First-principles data

formula & symmetry & case & functional & remark & result \\
\hline
rhombohedral Pt2 Te3 & #166 & Te-site S (site 1 of 3), 4.17% S & rev-vdW-DF2 & - & density of states N(E) averaged over approximately E$_F$ ± 0.4 eV 0.337 states/eV per atom \\
tetragonal P3 Pd7 Sc1 Sr2 & #119 & neutral P monovacancy (4-fold site), 26-atom cell & r2SCAN+SOC & - & density of states N(E) averaged over approximately E$_F$ ± 0.4 eV 0.408 states/eV per atom \\
rhombohedral Ca1 F12 Sr1 Ti2 & #166 & - & PBEsol & - & relative permittivity ε$_r$ (electronic contribution, averaged over directions) 2.707; zero-frequency electronic refractive index (directional average) 1.645; birefringence (n$_e$ − n$_o$) 0.038 \\
tetragonal Cu2 O8 Sr5 & #139 & neutral O monovacancy, 45-atom cell & HSE06 & doubtful & computed widest gap in the density of states around E$_F$ 1.031 eV \\
rhombohedral Ag3 Au3 In5 Pd3 Sn1 & #146 & - & r2SCAN+SOC & doubtful: it includes the strain energy of another functional's geometry & formation energy per atom -0.23 eV atom⁻¹ \\
MoSi2-type Ti2Pd & I4/mmm & (101) surface, 14.7 Å film & HSE06 & - & electron work function 3.17 eV \\
BeZnCuGaS4 & I-4 & - & HSE12s & - & harmonic mean of the directional hole effective masses 0.526 mₑ; enthalpy of mixing ΔH$_{mix}$ from the I$\bar{4}$2m end members Be$_2$CuGaS$_4$ and Zn$_2$CuGaS$_4$ -3.809 meV per atom \\
MgCuAgI4 & I-4 & - & PET-MAD-S 1.6 (machine-learned potential) & - & transverse acoustic velocity v$_T$ in polycrystalline form 1.228 km s⁻¹; Debye temperature from elastic constants 124.9 K \\
ZrTi4S10 & P-3m1 & neutral S-on-Ti antisite (site 2 of 2), 45-atom cell, from the pure elements & LDA & doubtful: it includes the strain energy of another functional's geometry & formation enthalpy 4.99 eV \\
hexagonal As1 Sc2 Se1 & #194 & Sc-site Bi, 6.25% Bi & r2SCAN & - & density of states N(E) averaged over approximately E$_F$ ± 0.4 eV 0.436 states/eV per atom \\
ScTe3 & Cmcm & - & LDA & doubtful: it includes the strain energy of another functional's geometry & formation energy per atom -0.74 eV atom⁻¹ \\
LaZnAl & C2/m & - & MS1 & - & density of states N(E) averaged over approximately E$_F$ ± 0.2 eV 0.449 states/eV per atom \\
monoclinic Ge3 Sb2 Se1 Te5 & #8 & neutral Ge monovacancy (site 1 of 3), 33-atom cell, from the pure elements & vdW-DF-cx & doubtful: it includes the strain energy of another functional's geometry & formation enthalpy 0.46 eV \\
(010)-oriented orthorhombic Cu1 In1 S2 surface & #62 & 9.5 Å film & PET-OMat-S (machine-learned potential) & - & γ$_{surf}$ 0.35 J m⁻² \\
MgZrCo4 & F-43m & Sn substituting for Mg, 1 in 4 & HSE06 & doubtful: it includes the strain energy of another functional's geometry & ΔE$_{sub}$ -0.72 eV \\
rhombohedral Mo4 V1 W8 & #166 & - & r2SCAN & - & computed band gap E$_g$ 0.00 eV \\
Ga4Al4As7Sb & Cm & neutral Al vacancy (site 1 of 4), 32-atom cell & HSE06 & - & computed widest gap in the density of states around E$_F$ 1.202 eV; computed HOMO-LUMO energy gap ΔE$_{HL}$ 0.000 eV \\
monoclinic Hf3 Sc1 Te8 & #12 & - & HISS & - & density of states N(E) averaged over approximately E$_F$ ± 0.4 eV 0.220 states/eV per atom \\
CaMg3C4O12 & R32 & S substituting for O (site 2 of 3), 1 in 24 & MACE-MPA-0 (machine-learned potential) & - & ΔE$_{sub}$ 4.31 eV \\
hexagonal Ca2 Ni1 Si3 & #189 & - & SevenNet-l3i5 (machine-learned potential) & - & average volume per atom 19.2 A^3/atom \\
ScW & P4/nmm & - & r2SCAN+SOC & - & formation energy per atom 0.14 eV atom⁻¹ \\
trigonal Cd1 Te2 Zn1 & #156 & - & Stillinger-Weber (force field) & - & Voigt–Reuss–Hill shear modulus 20.41 GPa; Young's modulus (Voigt–Reuss–Hill average) 53.69 GPa; elastic tensor component C$_{11}$ 83.26 GPa; elastic tensor component C$_{12}$ 37.08 GPa; elastic tensor component C$_{13}$ 30.83 GPa; elastic tensor component C$_{33}$ 73.91 GPa \\
(100)-oriented tetragonal Ba1 Se4 Ti1 Zn1 surface & #125 & 12.2 Å film & r2SCAN+D3(BJ)+SOC & doubtful: it includes the strain energy of another functional's geometry & γ$_{surf}$ 0.35 J m⁻² \\
S5 Te1 Zr3 & - & nanosheet & HSE06 & - & electron affinity (EA) 4.94 eV \\
(001)-oriented tetragonal Ba1 In2 Ir4 Sn4 surface & #121 & 9.6 Å film & optPBE-vdW & doubtful: it includes the strain energy of another functional's geometry & γ$_{surf}$ 1.22 J m⁻² \\
rhombohedral Ba4 Br1 H1 N2 & #166 & - & r2SCAN+D3(BJ)-ATM & - & average electron effective mass 0.73 mₑ \\
monoclinic As1 Mo2 P2 & #8 & - & r2SCAN & - & density of states N(E) averaged over approximately E$_F$ ± 0.4 eV 0.232 states/eV per atom; enthalpy of mixing ΔH$_{mix}$ from the P$\bar{6}$m2 end members Mo$_2$P$_3$ and Mo$_2$As$_3$ 29.21 meV per atom \\
tetragonal Cd1 Rh23 Ta8 & #123 & - & WC & - & density of states N(E) averaged over approximately E$_F$ ± 0.4 eV 0.622 states/eV per atom \\
tetragonal Rh5 W4 Zn1 & #123 & - & r2SCAN & - & density of states N(E) averaged over approximately E$_F$ ± 0.4 eV 0.482 states/eV per atom \\
rhombohedral Br6 K1 Na1 Sr2 & #146 & neutral Br monovacancy (site 2 of 2), 30-atom cell & HSE06 & - & computed widest gap in the density of states around E$_F$ 4.031 eV; computed HOMO-LUMO energy gap ΔE$_{HL}$ 0.615 eV; net μ$_{spin}$ per cell 1 μ_B; max. atomic spin moment m$_s$ 0.054 μ_B \\
(001)-oriented tetragonal Ge1 Nb1 Ni1 surface & #139 & 19.3 Å film & PET-OMat-S (machine-learned potential) & - & γ$_{surf}$ 1.79 J m⁻² \\
orthorhombic Ga12 S1 Sb6 Sn3 Te2 & #42 & - & HSE06 & - & enthalpy of mixing ΔH$_{mix}$ from the Fmm2 end members Ga$_4$SnSb$_2$Te and Ga$_4$SnSb$_2$S 4.405 meV per atom \\